First-principles data

Na2LiSbS4 (space group I-4) by PBEsol => volume 23.4 Å³ per atom